Compound & System & Theory & Remark & Voronoi atomic spin population ρ [electrons] \\
\hline
monoclinic HfO2 & substitutional Lu on the Hf site next to substitutional W on the Hf site, charge -1, spin 1, about C1 symmetry, nucleus: Hf with 7 O at 2.00 to 2.28 Å, 3.39 Å from the atom with the most spin & r2SCAN on HSE06 geometries & - & 0.014 \\
3C-SiC & substitutional B on the C site next to an interstitial H atom, 3C polytype, charge +1, spin 1/2, about C2v symmetry, nucleus: Si with 4 C at 1.88 to 1.90 Å, 4.78 Å from the atom with the most spin, mean of 2 alike & PBEsol on HSE06 geometries & probably depends on the cell's size & 0.008 \\